{"formula": "HNMe2 adsorbed on GaN(10-10), with one NH2 on each top Ga and one H on each top N", "case": "intact molecule, surface coverage 1.01 nm^-2", "xc": "r2SCAN+rVV10", "shortest H···N hydrogen-bond distance in N-H···N, adsorbate as donor [Å]": 2.10, "largest change in N-H bond length on adsorption [Å]": 0.010}